{"compound": "WGeSi(110)", "space_group": "I4mm", "system": "11.6-Å-thick slab", "method": "MACE-MPA-0 (machine-learned potential)", "surface energy [J/m²]": 1.5}
{"compound": "cubic palladium diselenide(111)", "system": "7.2-Å-thick slab", "method": "PET-OMat-S (machine-learned potential)", "surface energy [J/m²]": 0.6}
{"compound": "CrB-type strontium monosilicide(100)", "system": "4.8-Å-thick slab", "method": "PET-OMat-S (machine-learned potential)", "surface energy [J/m²]": 0.6}
{"compound": "HgZnSe2(10-10)", "space_group": "P63mc", "system": "7.2-Å-thick slab", "method": "r2SCAN+D3(BJ)", "remark": "doubtful: it includes the strain energy of another functional's geometry", "surface energy [J/m²]": 0.4}
{"compound": "Rh3Ni2(100)", "space_group": "C2/m", "system": "3.8-Å-thick slab", "method": "MACE-MPA-0 (machine-learned potential)", "surface energy [J/m²]": 2.0}
{"compound": "TaW2(001)", "space_group": "Fmmm", "system": "20.3-Å-thick slab", "method": "DFT (PBEsol)", "surface energy [J/m²]": 3.5}
{"compound": "AlBN2", "space_group": "R3m", "system": "(11-20) surface, 8.5 Å film", "method": "PET-MAD-S 1.6+D3(BJ) (machine-learned potential)", "surface energy [J/m²]": 1.5}
{"compound": "MgSnCTe", "space_group": "R3m", "system": "(11-20) surface, 3.9 Å film", "method": "PET-OMat-S (machine-learned potential)", "surface energy [J/m²]": 0.3}
{"compound": "tetragonal hafnium oxide(100)", "system": "3.6-Å-thick slab", "method": "DFT-LDA", "remark": "doubtful: it includes the strain energy of another functional's geometry", "surface energy [J/m²]": 1.2}
{"compound": "Au4Ag(001)", "space_group": "C2/m", "system": "12.3-Å-thick slab", "method": "DFT (PBE)", "remark": "doubtful: it includes the strain energy of another functional's geometry", "surface energy [J/m²]": 0.8}
{"compound": "TiIrO4(100)", "space_group": "I-4m2", "system": "5.8-Å-thick slab", "method": "DFT (PBE)", "surface energy [J/m²]": 0.8}
{"compound": "HfTi4N5(001)", "space_group": "Immm", "system": "7.6-Å-thick slab", "method": "SevenNet-0 (machine-learned potential)", "surface energy [J/m²]": 2.5}